Computed values

formula & symmetry & method & real part of the dielectric constant at a wavelength of 633 nm & imaginary part of the dielectric function at 633 nm \\
\hline
BiSc2MoO8 & Cmmm & DFT-r2SCAN & 5.8 & 1.1 \\
La2IrSi2 & C2/m & DFT-r2SCAN & 1.5 & 16 \\
La3P2S & P-3m1 & r2SCAN+rVV10 & 8.2 & 2.7 \\
Sr2ZnGa4Al3 & P-4m2 & DFT-r2SCAN & 8.1 & 26 \\
Sc2Ir & Fd-3m & DFT-r2SCAN & 5.9 & 25 \\
Sr2Pd5Sb2 & P4/mmm & DFT-r2SCAN & 3.9 & 9.7 \\
Sc2AgSe & Cmcm & DFT-r2SCAN & -2.1 & 7.9 \\
AuGa2Se4 & P-42m & r2SCAN+rVV10 & 5.5 & 2.8 \\